{"formula": "Mg-doped ZnO (P63mc, 6.25% of Zn sites substituted, 2.6×10²¹ cm⁻³)", "case": "neutral dopants on a regular lattice, r2SCAN cell of the dopant-free crystal, SOC off", "xc": "TASK on r2SCAN geometries", "remark": "not checked against measurements", "zone-folding-corrected conduction-band group velocity relative to the undoped band's, at the Fermi level that one electron per dopant would give": 1, "unfolded conduction band (CB) weight at the Fermi level for an electron density equal to the dopant density [%]": 99, "contribution of magnesium orbitals to the conduction band at the hypothetical Fermi surface for one electron per dopant [%]": 0.5, "conduction-band character from the original atom on the dopant site before substitution, at the one-electron-per-dopant Fermi level [%]": 2.7}
{"formula": "Sn-doped GaN (P63mc, 6.25% of Ga sites substituted, 2.7×10²¹ cm⁻³)", "case": "neutral dopants on a regular lattice, r2SCAN cell of the dopant-free crystal, SOC off", "xc": "HSE06 on r2SCAN geometries", "remark": "not checked against measurements", "folding-corrected band slope dE/dk at the Fermi surface relative to the undoped band's": 0.92, "spectral weight of the unfolded band at the Fermi surface [%]": 72, "site-projected band weight on Sn (Fermi surface) [%]": 14, "pre-doping band weight on the replaced atom at EF [%]": 2.1}